DFT results

Formula & Space group & Functional & Result \\
\hline
ZnGaCl4 & P-1 & r2SCAN+rVV10 & CB effective mass m$_{e}$* at 17° from the a* direction 0.71 m₀; electron effective mass m$_{e}$* (12° off the b-axis) 0.73 m₀; effective electron mass along c* 19 m₀ \\
Sc$_{2}$ZrIr$_{9}$ & P4/mmm, #123 & DFT (r2SCAN) & energy width ΔE of the hyperbolic window 0.00 eV; absorptive part ε$_{2}$ of the interband dielectric function averaged from 800 to 2500 nm 52 \\
Y8BSe3S4 & R-3m & DFT (r2SCAN) & principal component of the electric field gradient at the boron site 0.03 ×10²¹ V/m²; principal component of the electric field gradient at the selenium site 2.38 ×10²¹ V/m²; electric field gradient asymmetry η at the selenium nucleus 0.33 \\
C$_{8}$H$_{20}$N$_{14}$Ni & P$\bar{1}$, #2 & r2SCAN+rVV10 & nickel 3d occupation number per atom 8.3; Ni 3d-band center vs. VBM (occupied states) -1.80 eV; carbon 2p occupation number per atom 2.6; C 2p-band center vs. VBM (occupied states) -5.81 eV; nitrogen 2p occupation number per atom 3.3; N 2p-band center vs. VBM (occupied states) -5.32 eV \\